K₄ZnBiAs (space group R3m, #160), +1% biaxial strain in the (10-10) plane, other dimensions held
functional: DFT-r2SCAN
energy relative to the unstrained cell: 0.923 meV/atom
mean in-plane stress, positive in tension: 0.356 GPa

Hf₂ZrTiO₈ (space group Pmm2, #25), at 4.5 GPa
functional: DFT-PBEsol
volume: 10.4 Å³/atom

MnBiSbSe₄, 2D sheet
functional: LAK
magnetic moment: 0.71 μB/atom

Sc₃AlO₆ (space group Cm, #8)
functional: DFT-PBE
volume: 12.5 Å³/atom